{"formula": "non-crystalline Sc₂O₃", "case": "reaction Sc-O + HF → Sc-F + H-O of one molecule with one Sc-O bond, at one 2.03 Å bond picked as typical, with the attacked Sc bonded to 6 O, and the leaving O to 4 Sc at angles of 92°, 98° and 119° to the bond", "xc": "PBE0-D3(BJ) on r2SCAN+rVV10 geometries", "remark": "a learned potential made the glass", "calculated Γ-point band gap of the cell before the molecule is introduced [eV]": 6.41}
{"formula": "zinc oxide", "case": "interstitial iron, charge +3, 5 unpaired electrons", "xc": "hybrid DFT (HSE06)", "shortest Fe–O interatomic distance [Å]": 1.84, "spring constant for stretching between iron and the closest oxygen atom [eV/Å²]": 14.9, "interatomic distance r(Fe–O) to the 2nd through 3rd closest O atoms [Å]": 1.89, "radial force constant kr between Fe and each of the 2nd to 3rd closest neighbouring O atoms [eV/Å²]": 11.2, "Fe–O distance (4th nearest O atom) [Å]": 1.95, "bond-stretching force constant k between Fe and its 4th closest O atom [eV/Å²]": 7.7}